Simulation summary

InClF2 (C2221) by r2SCAN with spin-orbit coupling → r2SCAN Rashba fraction of the CBM spin texture 0.00 %, r2SCAN VBM valley splitting 0.000 meV